Computed values

Bi3 O6 Sc1 [P2<sub>1</sub>/c]; r2SCAN meta-GGA; stiffness matrix element C<sub>46</sub>: -4.8 GPa
Al2 Ge4 Sc3 [C2/m]; r2SCAN meta-GGA; reflectance dip wavelength: 420 nm; dip reflectance: 49 %
Nb1 Rh5 Si1 [P4/mmm]; r2SCAN meta-GGA; principal EFG component V<sub>zz</sub> at the Nb site: -2.12 ×10²¹ V/m²; Nb-site field-gradient asymmetry parameter: 0.00; Nb quadrupolar coupling constant C<sub>Q</sub> (absolute value): 16.4 MHz; highest nuclear quadrupole resonance frequency of niobium: 2.73 MHz; principal EFG component V<sub>zz</sub> at the Si site: 0.98 ×10²¹ V/m²; Si-site field-gradient asymmetry parameter: 0.00
Ba1 Cu2 Ga1 Sn1 [P4/nmm]; r2SCAN meta-GGA; density of states at the Fermi level with spin-orbit coupling: 0.49 per eV per atom
Br4 Cl2 K2 Th1 [C2/m]; r2SCAN+rVV10; ΔE<sub>f</sub>: -2.13 eV per atom
I12 La6 Na1 Os1 [R-3]; r2SCAN+rVV10; DOS-weighted average of E − E<sub>VBM</sub> over occupied I 5p states: -3.31 eV
LaMg4Ni2 [P42/mnm]; r2SCAN meta-GGA; unscreened Drude ħω_p: 3.42 eV; lowest of the three principal unscreened plasma energies: 3.08 eV; first (lowest) plasmon energy: 11.53 eV; negative of the ratio of the real to the imaginary part of the permittivity at 633 nm: 0.59; α<sub>s</sub> (opaque sample): 31 %; VLT (10 nm film): 24 %
Ba1 Cu2 [P6/mmm]; r2SCAN meta-GGA; ⟨V<sub>Bader</sub>⟩(Ba): 27.9 Å3; ⟨V<sub>Bader</sub>⟩(Cu): 22.8 Å3
F5 H8 N2 Ti1 [Pnma]; r2SCAN+U+rVV10; E_above_hull: 0.0 meV/atom; density: 2.26 g/cm^3
C<sub>7</sub>H<sub>8</sub>N<sub>2</sub>O<sub>2</sub> [P-1]; r2SCAN+rVV10; valence-band hole effective mass at an angle of 18° to a: 1.7 m0; hole effective mass along a direction 13° from [111]: 6.4 m0
Ag6 Ca2 La1 [P6/mmm]; r2SCAN meta-GGA; ⟨V<sub>Bader</sub>⟩(Ca): 15.0 Å3; ⟨V<sub>Bader</sub>⟩(La): 23.3 Å3; ⟨V<sub>Bader</sub>⟩(Ag): 26.9 Å3
In7 La3 [Cmmm]; r2SCAN meta-GGA; average volume per atom: 27.7 Å^3/atom
La4 Ru2 Zn3 [C2/m]; r2SCAN meta-GGA; d<sub>NN</sub>(Ru–Zn): 2.59 Å; d<sub>NN</sub>(La–Ru): 2.61 Å
TlCuZrSe2S [Cmcm]; r2SCAN meta-GGA; E_above_hull: 0.0 meV/atom; cohesive energy: 4.37 eV per atom; density: 6.60 g/cm^3; DFT+SOC formation energy: -1.062 eV per atom
Ge4 Li3 Ni4 [I-43m]; r2SCAN meta-GGA; Ni quadrupolar coupling constant C<sub>Q</sub> (absolute value): 12.5 MHz; highest nuclear quadrupole resonance frequency of nickel: 6.27 MHz; principal EFG component V<sub>zz</sub> at the Ge site: -19.1 ×10²¹ V/m²; Ge-site field-gradient asymmetry parameter: 0.00; Ge quadrupolar coupling constant C<sub>Q</sub> (absolute value): 90.6 MHz; highest nuclear quadrupole resonance frequency of germanium: 15.1 MHz
Ti9SnO20 [C2/m]; r2SCAN meta-GGA; stiffness matrix element C<sub>46</sub>: 32.9 GPa
SrCaRu [C2/m]; r2SCAN+rVV10; G: 13.5 GPa; modulus of elasticity: 34.7 GPa; Poisson's ratio ν: 0.29; density: 3.76 g/cm^3; bulk modulus: 25.6 GPa; universal anisotropy index A^U: 1.1
Ag2 Cl6 Hg1 Rb2 [R-3m]; r2SCAN with spin–orbit coupling; SOC-induced valence-band spin splitting: 0.00 meV; valence-band spin-splitting coefficient α: 0.00 eV Å; spin splitting of the conduction band: 0.00 meV; conduction-band spin-splitting constant α: 0.00 eV Å
Al1 Hf2 Ru3 [P4/mmm]; r2SCAN meta-GGA; ΔE<sub>f</sub>: -0.82 eV per atom
Cl2 Eu2 O7 Ta2 [C2/m]; r2SCAN shifted to the HSE06 gap; direct optical absorption onset E<sub>onset</sub> at 1 μm⁻¹: 2.78 eV; calculated absorption onset relative to the band gap: 0.01 eV; direct optical absorption onset E<sub>onset</sub> at 10 μm⁻¹: 2.87 eV; direct-transition absorption coefficient α(589 nm): 0.00 per μm; theoretical maximum power conversion efficiency of a 0.5 μm thick solar cell from direct absorption: 7.4 %
Ir1 Mo5 Nb6 [Immm]; r2SCAN meta-GGA; stiffness matrix element C<sub>44</sub>: 76.9 GPa; stiffness matrix element C<sub>55</sub>: 140 GPa; stiffness matrix element C<sub>66</sub>: 79.3 GPa
Cs3 H5 Mg1 [I4/mcm]; r2SCAN meta-GGA; principal EFG component V<sub>zz</sub> at the Mg site: -0.47 ×10²¹ V/m²; Mg-site field-gradient asymmetry parameter: 0.00; Mg quadrupolar coupling constant C<sub>Q</sub> (absolute value): 2.28 MHz; highest nuclear quadrupole resonance frequency of magnesium: 0.683 MHz
Ba5 In4 Sr4 [I4/m]; r2SCAN meta-GGA; average volume per atom: 43.6 Å^3/atom
Cr3PtB3 [Cmcm]; r2SCAN meta-GGA; average volume per atom: 10.2 Å^3/atom